DFT results

| crystal | space group | system | theory | remark | result |
|---|---|---|---|---|---|
| Ag2HgGeSeS3 | Cm, monoclinic | - | HSEsol | - | calculated band gap Eg 1.00 eV |
| Ta2NbW8 | C2/m, monoclinic | - | r2SCAN | - | ρ 17.76 g/cm3; signed distance to the hull of all other phases (positive above) 18 meV per atom; cohesive energy (E_coh) 7.90 eV per atom; electronic density of states at the Fermi level N(EF) 0.37 per eV per atom |
| ZrW7S16 | R3m, rhombohedral | - | HSE06+D3 | - | formation energy -0.93 eV per atom |
| TeSe2 | R-3m | - | r2SCAN+D4 | - | net magnetization 0.00 μB per atom |
| Sr3In2O6 | I4/mmm, tetragonal | (102) face | r2SCAN | may be polar | γ_surf 0.93 J m-2 |
| Cd2ZnTe3 | Imm2, orthorhombic | - | r2SCAN+rVV10 | - | net magnetization 0.00 μB per atom |
| ScFe2SiC | Cmcm, orthorhombic | - | r2SCAN | - | formation energy -0.42 eV per atom |
| LiZn2AlSe4 | I-42m, tetragonal | - | r2SCAN | - | bulk elastic modulus 53 GPa |
| CrSb3C8N8H20F24 | P1, triclinic | - | r2SCAN+rVV10 | - | elastic shear modulus 9 GPa; Young's modulus E 24 GPa |
| LuNi4P2 | P42/mnm | - | r2SCAN | - | ρ 9.04 g/cm3; signed distance to the hull of all other phases (positive above) -10 meV per atom; cohesive energy (E_coh) 5.11 eV per atom; electronic density of states at the Fermi level N(EF) 0.66 per eV per atom |
| Zr5O2 | C2/c, monoclinic | (112) face | r2SCAN | - | workfunction 3.64 eV |
| In36TcTe18Se17 | P3m1, trigonal | - | r2SCAN+rVV10 | the magnetic order is undecided | maximum local magnetic moment 2.66 μB; Js 0.02 T; energetic preference for ferromagnetism over the lowest-lying alternative ordering 0.0 meV per magnetic atom |
| Sc6MnRu5 | Immm | (011) surface | r2SCAN | on (011), next to Sc | r2SCAN H2O* dissociation barrier 0.14 eV; r2SCAN TS energy for H2O dissociation relative to the gas-phase molecule and clean surface -0.78 eV |
| Cu8AlSi2 | P-3m1, trigonal | (11-20) face | r2SCAN | perhaps lowered by a distortion | γ_surf 1.32 J m-2 |
| KGeON | Pca21, orthorhombic | - | r2SCAN | - | elastic shear modulus 38 GPa; Young's modulus E 100 GPa |
| KGa(SO4)2 | C2/m, monoclinic | - | r2SCAN | - | ρ 3.13 g/cm3; signed distance to the hull of all other phases (positive above) -38 meV per atom; cohesive energy (E_coh) 4.44 eV per atom |
| LiEuCu2As2 | P-3m1, trigonal | - | r2SCAN | - | maximum local magnetic moment 6.68 μB; Js 0.00 T; abs(P(EF)) 0.00 %; energetic preference for ferromagnetism over the lowest-lying alternative ordering -7 meV per magnetic atom |
| CsGeTaS5 | P-1, triclinic | - | G0W0@r2SCAN (with r2SCAN's spin-orbit coupling added) | - | calculated Eg^dir (G0W0+SOC) 2.26 eV; smallest vertical gap minus band gap by single-shot GW including spin-orbit effects 0.00 eV |
| Rb2TiSi6O15 | Cc, monoclinic | - | r2SCAN | - | ρ 3.04 g/cm3; signed distance to the hull of all other phases (positive above) -4 meV per atom; cohesive energy (E_coh) 6.19 eV per atom |
| KBi2 | Fd-3m | - | r2SCAN+rVV10 | - | net magnetization 0.00 μB per atom |
| Cd3InSbTe3 | R3m, rhombohedral | (01-12) face | r2SCAN+rVV10 | - | γ_surf 0.43 J m-2 |
| NaTl7S8O24F8 | Cm, monoclinic | - | HSE06 | - | calculated Eg (with SOC) 5.93 eV; ρ 4.49 g/cm3; signed distance to the hull of all other phases (positive above) 8 meV per atom |
| AgPSe | Pnma | - | r2SCAN+rVV10 | - | elongation of the equilibrium morphology 1.06; flatness of the minimum-surface-energy crystal shape 1.062; Wulff area fraction of the main facet family 40 %; average surface energy of the equilibrium crystal shape 0.39 J m-2; 5 nm particle formation energy 0.014 eV per atom; sphericity (Wulff construction) 0.87 |
| NaCl-type ScSe | - | (100) face | r2SCAN+rVV10 | - | workfunction 3.16 eV |
| La4SbTe3 | I4/mmm, tetragonal | - | r2SCAN+rVV10 | - | average volume per atom 34.0 Å3/atom |
| SrRhBi2 | P4/nmm, tetragonal | (101) face | r2SCAN+rVV10 | - | workfunction 4.05 eV |
| CaLaMgTaO6 | Pc, monoclinic | - | r2SCAN | - | bulk elastic modulus 154 GPa |
| Ti3AlC4 | Pm-3m, cubic | Mn interstitial defect (Mn_i) | r2SCAN | sensitive to the k-mesh | Mn binding energy (one added atom) -1.68 eV |
| TlAg7Cd4Ge4S16 | P1, triclinic | - | r2SCANh | - | calculated band gap Eg 1.88 eV |
| TiGe15Te8Se8 | P1, triclinic | - | r2SCAN | the magnetic order is undecided | net magnetization 0.06 μB per atom |
| Sr3Ga2O6 | I4/mmm, tetragonal | element: Ga | an NMR calculation (GIPAW in r2SCAN-L) | - | maximum NMR shielding span over all gallium-71 sites 252 ppm |
| CuHg2InS4 | Pmn21, orthorhombic | - | the study of doping limits (r2SCAN, against HSE06's band edges) | - | upper limit of the Fermi level under n-type doping, measured down from the CBM -0.23 eV; p-type dopability limit above the valence band edge 0.44 eV |